crystal; symmetry; case; functional; remark; result
Mo₃Al; No. 223; Os-on-Mo substitution (Os_Mo); optB86b-vdW on r²SCAN geometries; not checked against measurements; solution energy (against bulk Os and bulk Mo) 0.26 eV
RuAl; Pm-3m; Sb on Al's site; RPBE on r²SCAN geometries; not checked against measurements; solution energy (against bulk Sb and bulk Al) 1.07 eV
NiSi₂; No. 225; Fe at an interstitial site (Feᵢ); DFT (r2SCAN); "not checked against measurements; it pushes an atom of Ni off its site"; solution energy (against bulk Fe) 0.51 eV
tantalum(III) nitride; P-62m, No. 189; Ag-on-N substitution; DFT (r2SCAN); "not checked against measurements; may not be converged with the cell's size"; solution energy (against bulk Ag and N2) 10.69 eV
W2N; I41/amd; Y on W's site; PBEsol on r²SCAN geometries; "not checked against measurements; the host's order may not be its lowest"; solution energy (against bulk Y and bulk W) -1.31 eV
NbC; No. 225; Zn at an interstitial site (Znᵢ); DFT (r2SCAN); not checked against measurements; solution energy (against bulk Zn) 6.89 eV
Sn_i in amorphous Ru₈₀P₂₀; -; inserted into the largest voids, then relaxed, average over sites; DFT (r2SCAN); "not checked against measurements; a learned potential made the glass"; "solution energy (against bulk Sn) 0.83 eV; solution energy at the easiest hop's saddle (against bulk Sn) 2.68 eV"
WC; No. 187; one B atom captured by the C monovacancy, B adjacent to 6 W and 2 C, including the cost of creating the vacancy, alpha-rhombohedral boron as B source, elemental reservoir for the removed C; PBEsol on rescaled r²SCAN geometries; not checked against measurements; solution energy (without zero-point energy) 0.73 eV
RuTi; No. 221; Zn-on-Ti substitution (Zn_Ti), chemical potentials bounded by the elemental phases or spontaneous vacancy formation, competing compounds not considered; optB86b-vdW on r²SCAN geometries; "not checked against measurements; may not be converged with the cell's size"; "solution energy (Ru-rich, Zn from bulk Zn) -0.73 eV; solution energy (Ti-rich, Zn from bulk Zn) 0.80 eV"
HfN; No. 225; Ca-on-Hf substitution (Ca_Hf), chemical potentials bounded by the elemental phases or spontaneous vacancy formation, competing compounds not considered; PBEsol on r²SCAN geometries; not checked against measurements; "solution energy (Hf-rich, Ca from bulk Ca) 0.28 eV; solution energy (N-rich, Ca from bulk Ca) -1.61 eV"
RuSi; No. 221; Co-on-Si substitution (Co_Si); DFT (r2SCAN); "not checked against measurements; a structure wasn't relaxed in its final electronic state; may not be converged with the cell's size"; solution energy (against bulk Co and bulk Si) 0.85 eV
ZrB₂; No. 191; one Cl atom captured by the B monovacancy, Cl coordination: 3 B + 6 Zr, incl. E_f(V_B) vs. elemental B, Cl source: HCl, H₂ released; RPBE on rescaled r²SCAN geometries; not checked against measurements; "solution energy (without zero-point energy) 8.90 eV; solution energy (with zero-point energy from r2SCAN) 8.90 eV"